First-principles data

Task: estimate the DD-r²SCANH with spin-orbit coupling result for CaGa2GeO6 (P21/c).
Answer: calculated band gap 5.98 eV